DFT results

Al2 Cu1 Ru1 (Cmme, no. 67), +1.2% axial strain in the [100] direction | r²SCAN | calculated bandgap energy: 0.00 eV
ordered In0.5Ga0.5AlO3 (Cm, no. 8) | HSE06@PBE | calculated bandgap energy: 4.39 eV
Cd1 Te3 Zn2 (C2221, no. 20), +2.25% equibiaxial strain in (100) | HSE06@PBE | calculated bandgap energy: 1.57 eV
rock-salt CsCl (Fm-3m), +2% biaxial strain in the (001) plane, other dimensions held | GW (G₀W₀@PBE) | calculated bandgap energy: 7.50 eV; vs experimental value: unstrained CsCl (Pm-3m): band gap = 8.4 eV (approximate, exciton absorption not clearly separated, optical absorption)